compound	symmetry	system	theory	remark	calculated VBM–CBM gap [eV]	measured
TlAlO$_2$	R32	-	DD-RSH-CAM with spin-orbit coupling	-	3.80	-
TaAg$_3$Po$_4$	P$\bar{4}$3m	-	r2SCAN+rVV10	-	1.16	-
Sc$_3$Al$_5$O$_{12}$	Ia$\bar{3}$d	-	HSE06	-	5.84	-
Bi$_3$B$_5$O$_{12}$	Pnma	without spin polarization	HSE06+D3	-	4.80	-
Ga4Ge3O12	Pnma	-	HSE06	-	3.99	-
Cs$_3$Ga$_2$SiAsTe$_5$	P$\bar{1}$	-	r2SCAN+rVV10	-	1.19	-
Ba$_3$Co(CN)$_3$	P6$_3$/m	-	HSE06	-	1.18	-
Pr$_8$CoV$_3$O$_{16}$(AsO$_4$)$_4$	Cm	-	HSE06	4f levels left out	2.83	-
Na$_3$TlF$_6$	P2$_1$/c	-	HSE06	-	5.60	-
Ag$_{24}$(AsO$_4$)$_7$(PO$_4$)	R3	-	HSE06	-	1.46	-
ZrAs$_2$O$_7$	P2$_1$	-	DD-r2SCANH with spin-orbit coupling	-	8.22	-
La$_{17}$GdO$_{24}$Cl$_6$	P2/m	-	HSE06	-	3.80	-
Li$_2$Mo$_2$O$_7$	P$\bar{1}$	-	HSE06	-	4.03	-
Na2NbSbO6	R3	-	HSE06	-	4.50	-
CaTiTeO$_6$	Pna2$_1$	-	TASK	-	3.26	-
Ac$_2$O$_3$	P$\bar{3}$m1	-	HSE06	-	5.00	-
NaGaO$_2$	R$\bar{3}$m	-	DD-RSH-CAM with spin-orbit coupling	-	6.91	-
PbSiO$_4$	I4$_1$/amd	-	G0W0 with spin-orbit coupling	-	2.16	-
CuW2O6	Immm	-	r2SCAN+U	-	0.00	-
K$_{16}$Mo$_7$O$_{29}$	Pm	-	HSE06	-	2.41	-
AlCrO$_3$	R$\bar{3}$	-	HSE06	-	5.32	-
PbNd6O4(PO4)4	P-1	-	HSE06	4f levels left out	5.55	-
Li$_4$ZnN$_2$	R$\bar{3}$m	-	HSE06	-	2.07	-
zinc-blende InAs	F$\bar{4}$3m	-	QSGW	-	0.54	band gap = 0.36 eV (sphalerite, at Γ)